Computed values

When substitutional Sr (SrSi) in c-elemental silicon (q = +1, S = 1/2, Sr relaxed off-site, no electron-phonon scattering, defect density 1e20 cm⁻³) is calculated with r2SCAN + T-matrix and Boltzmann transport (remark: this method missed its lab check on dopants that give free carriers; leaves out scattering by the defect's spin or reorientation; rough, as its spin state depends on the k-points; rough, as an atom is too loosely held to be harmonic), the mean inverse phonon lifetime at 1 THz from the defect mass difference alone is 0.13 ns⁻¹, the mean inverse phonon lifetime at 1.5 THz from the defect mass difference alone is 0.83 ns⁻¹, the mean inverse phonon lifetime at 2 THz from the defect mass difference alone is 3.8 ns⁻¹, the mean inverse phonon lifetime at 3 THz from the defect mass difference alone is 99 ns⁻¹, the mean inverse phonon lifetime at 4 THz from the defect mass difference alone is 93 ns⁻¹ and the mean inverse phonon lifetime at 6 THz from the defect mass difference alone is 48 ns⁻¹.
We ran r2SCAN + T-matrix and Boltzmann transport on Pt on the Zn site (PtZn) in rhombohedral ZnInGaO₄ (IGZO) in R3m (ordered structure, charge state +2, 2 unpaired electrons, free-carrier scattering neglected, defect concentration 1 × 10²⁰ cm⁻³) (remark: this method missed its lab check on dopants that give free carriers; leaves out scattering by the defect's spin or reorientation; the real, disordered material conducts heat much less well) and found that its mean inverse phonon lifetime at 1.5 THz from the defect mass difference alone is 5.0 ns⁻¹.